compound, symmetry, case, experiment, method, remark, result
Ga₃Hg₄In₂RbS₆Se₆ (010) surface, P1, -, -, DFT-r2SCAN, -, surface energy 0.26 J/m²
La3BSb, Pm-3m, (110) surface, -, DFT-r2SCAN, -, surface energy 0.73 J/m²
FeB-type titanium monoboride, -, -, "formation enthalpy = -38.3 kcal/mol (298 K, high-temperature equilibrium)", DFT-r2SCAN, -, formation energy -0.89 eV per atom
Zn8Sc6Ti6N9, P-3, -, -, DFT-r2SCAN, -, computed band gap 0.00 eV
In₁₅PbS₁₆Te₈, Cm, -, -, HSEsol, -, computed band gap 1.49 eV
Hf₆RuSb₂, P6̄2m, -, -, DFT-r2SCAN, -, net magnetic moment 0.00 μB per atom
Mg8Te7S, P-43m, -, -, HSEsol, -, volume 31.6 Å³ per atom
Ca4Cd3ZnHf8O24, P-1, (001) surface, -, DFT-r2SCAN, "on (001), O next to Zn, H to O", barrier to splitting adsorbed H2O in the try's functional 0.30 eV; transition-state energy for splitting H2O in the try's functional -0.42 eV; energy of H2O's fragments side by side in the try's functional -0.45 eV
CuMnS₂, C2/m, -, -, DFT-r2SCAN, -, formation energy -0.63 eV per atom
AlBr₆La, Pnna, -, -, DFT-r2SCAN, -, net magnetic moment 0.00 μB per atom
O₄WY, P2/c, -, -, DFT-r2SCAN, -, net magnetic moment 0.00 μB per atom
CdGe₂N₄Zn, I4̄, -, -, DFT-HSE06, -, computed band gap 2.48 eV
CrMo₂O₁₅W₂, P1̄, -, -, r2SCAN+rVV10, -, volume 13.0 Å³ per atom
Al₂In₃S₈Tl₃, Cc, -, -, r2SCAN+rVV10, -, volume 25.9 Å³ per atom
ordered GaTe₀.₇₅S₀.₂₅ (112̄0) surface, R3m, -, -, r2SCAN+rVV10, -, surface energy 0.79 J/m²
NaOs₃Si₃Y, P4/nmm, -, -, DFT-r2SCAN, the magnetic order is undecided, net magnetic moment 0.03 μB per atom
Zr5Ge4, P63/mcm, -, -, DFT-r2SCAN, -, volume 19.1 Å³ per atom
Ni2GeTc2TeO14, P-31c, -, -, r2SCAN+U+rVV10, -, shear modulus 41 GPa; Young's modulus 101 GPa
Mg₂NiTb, Cmcm, -, -, DFT-r2SCAN, 4f moments left out, net magnetic moment 0.00 μB per atom
CoSiW, Ama2, -, -, DFT-r2SCAN, -, volume 11.9 Å³ per atom
Cd₃F₂O₄Si, P2₁/m, -, -, DFT-HSE06, -, computed band gap 3.01 eV
titanium(IV) oxide-II (111) surface, Pbcn, on: cation, -, r2SCAN+U, with the H2O split, adsorption energy of H2O on a metal or metalloid ion -1.53 eV; adsorption energy of H2O on a metal or metalloid ion less that of NH3 -0.11 eV
Co₅Fe₃Li₃Si₈Ta₅V₃, R3m, -, -, DFT-r2SCAN, -, formation energy -0.43 eV per atom
BeZnSi2As4, I-4, -, -, DFT-HSE06, -, computed band gap 1.76 eV